First-principles data

formula; system; theory; remark; result
gaseous BClBr2; name: dibromochloroborane; ωB97X-D3(BJ); -; "Hirshfeld charge on B 0.11 e; Hirshfeld charge on Cl -0.04 e; charge on each bromine atom by Hirshfeld partitioning -0.04 e"
gaseous BF(OH)2; name: fluorodihydroxyborane; ωB97X-D3(BJ); -; "Hirshfeld charge on B 0.34 e; Hirshfeld charge on F -0.17 e; Hirshfeld charge of the least positive hydroxo (OH) ligand -0.09 e; most positive Hirshfeld partial charge on a single hydroxide ligand -0.08 e"
gaseous BCl2(NHtBu)⁺; doublet, cation of: (tert-butylamino)dichloroborane; ωB97X-D3(BJ); -; "Hirshfeld charge on B 0.23 e; charge on each chlorine atom by Hirshfeld partitioning 0.06 e; Hirshfeld charge on the tert-butylamido ligand 0.65 e; Hirshfeld atomic spin population of boron 0.03; Hirshfeld spin density on each chlorine atom 0.04; Hirshfeld spin population on the tert-butylamido ligand 0.89"
gaseous BFBr⁺; singlet, cation of: bromofluoroboron; ωB97X-D3(BJ); -; "Hirshfeld charge on B 0.57 e; Hirshfeld charge on F 0.04 e; Hirshfeld charge on Br 0.39 e"
gaseous BCl3(thf); name: trichloro(tetrahydrofuran)boron; ωB97X-D3(BJ); -; "Hirshfeld charge on B 0.10 e; least positive chlorine partial atomic charge (Hirshfeld) -0.17 e; most positive stockholder (Hirshfeld) charge of any Cl atom -0.15 e; Hirshfeld charge on the tetrahydrofuran ligand 0.39 e"
gaseous BH⁺; doublet, cation of: boron monohydride; ωB97X-D3(BJ); -; "Hirshfeld charge on B 0.88 e; Hirshfeld charge on H 0.12 e; Hirshfeld atomic spin population of boron 0.87; Hirshfeld atomic spin population of hydrogen 0.13"
gaseous B(CO); name: carbonylboron; ωB97X-D3(BJ); -; "Hirshfeld charge on B 0.08 e; Hirshfeld charge on the CO ligand -0.08 e; Hirshfeld atomic spin population of boron 1.99; Hirshfeld spin on the bound CO 1.01"
gaseous BF3(NH3); name: amminetrifluoroboron; ωB97X-D3(BJ); -; "Hirshfeld charge on B 0.24 e; charge on each fluorine atom by Hirshfeld partitioning -0.22 e; net Hirshfeld charge on coordinated NH₃ 0.42 e"
gaseous BF(NH2)2⁺; doublet, cation of: diaminofluoroborane; ωB97X-D3(BJ); -; "Hirshfeld charge on B 0.37 e; Hirshfeld charge on F -0.11 e; q_Hirshfeld per amido ligand 0.37 e; Hirshfeld atomic spin population of boron -0.01; Hirshfeld atomic spin population of fluorine -0.02; Hirshfeld spin population per amido ligand 0.51"
gaseous BBrI⁺; singlet, cation of: bromoiodoboron; ωB97X-D3(BJ); -; "Hirshfeld charge on B 0.26 e; Hirshfeld charge on Br 0.32 e; Hirshfeld charge on I 0.42 e"
gaseous BMe(PH3)⁺; doublet, rearranged, cation of: methyl(phosphine)boron; ωB97X-D3(BJ); a structure keeps a stray imaginary mode; "Hirshfeld charge on B 0.23 e; Hirshfeld atomic spin population of boron 0.08"
gaseous B(vinyl)Cl2⁺; doublet, cation of: dichloro(vinyl)borane; ωB97X-D3(BJ); -; "Hirshfeld charge on B 0.21 e; total Hirshfeld charge on the vinyl (C2H3) moiety 0.59 e; least positive chlorine partial atomic charge (Hirshfeld) 0.08 e; most positive stockholder (Hirshfeld) charge of any Cl atom 0.11 e; Hirshfeld atomic spin population of boron 0.04; vinyl Hirshfeld spin population 0.83"
gaseous BMeI2⁺; doublet, rearranged, cation of: diiodo(methyl)borane; ωB97X-D3(BJ); -; "Hirshfeld charge on B 0.16 e; charge on each iodine atom by Hirshfeld partitioning 0.37 e; Hirshfeld atomic spin population of boron 0.02; Hirshfeld spin density on each iodine atom 0.49"
gaseous BMe2(SiCl3); name: dimethyl(trichlorosilyl)borane; ωB97X-D3(BJ); -; "Hirshfeld charge on B 0.11 e; Hirshfeld partial charge on each Me ligand -0.02 e; Hirshfeld charge on the trichlorosilyl ligand -0.06 e"
gaseous BH2(NMe3); name: dihydrido(trimethylamine)boron; ωB97X-D3(BJ); -; "Hirshfeld charge on B -0.17 e; Hirshfeld charge q per single-atom H ligand on the central B -0.11 e; Hirshfeld charge on the trimethylamine ligand 0.39 e; Hirshfeld atomic spin population of boron 0.72; integrated spin density per monoatomic H ligand of the central B (Hirshfeld partitioning) 0.05; Hirshfeld spin population on the trimethylamine ligand 0.17"
gaseous BCl2(NSi2H6)⁻; doublet, anion of: dichloro(disilylamino)borane; ωB97X-D3(BJ); the ion is at best metastable; "Hirshfeld charge on B -0.03 e; least positive chlorine partial atomic charge (Hirshfeld) -0.26 e; most positive stockholder (Hirshfeld) charge of any Cl atom -0.24 e; Hirshfeld charge on the disilylamido ligand -0.47 e; Hirshfeld atomic spin population of boron 0.57; lowest spin population on an individual chlorine atom from Hirshfeld analysis 0.10"
gaseous BBr; name: boron monobromide; ωB97X-D3(BJ); -; "Hirshfeld charge on B -0.01 e; Hirshfeld charge on Br 0.01 e"
gaseous BI; name: boron monoiodide; ωB97X-D3(BJ); -; "Hirshfeld charge on B -0.01 e; Hirshfeld charge on I 0.01 e"
gaseous BH2(iPr)⁺; doublet, cation of: isopropylborane; ωB97X-D3(BJ); -; "Hirshfeld charge on B 0.21 e; Hirshfeld charge q per single-atom H ligand on the central B -0.01 e; isopropyl Hirshfeld charge 0.80 e; Hirshfeld atomic spin population of boron 0.22; integrated spin density per monoatomic H ligand of the central B (Hirshfeld partitioning) 0.01; Hirshfeld spin population on the isopropyl ligand 0.74"
gaseous BCl2(NHMe)⁺; doublet, cation of: dichloro(methylamino)borane; ωB97X-D3(BJ); -; "Hirshfeld charge on B 0.25 e; charge on each chlorine atom by Hirshfeld partitioning 0.08 e; Hirshfeld charge on the methylamido ligand 0.60 e; Hirshfeld atomic spin population of boron 0.03; Hirshfeld spin density on each chlorine atom 0.04; Hirshfeld spin population on the methylamido ligand 0.88"
gaseous BCl2(OH2)⁻; singlet, in loosely held pieces, anion of: aquadichloroboron; ωB97X-D3(BJ); -; "Hirshfeld charge on B -0.19 e; least positive chlorine partial atomic charge (Hirshfeld) -0.29 e; most positive stockholder (Hirshfeld) charge of any Cl atom -0.28 e"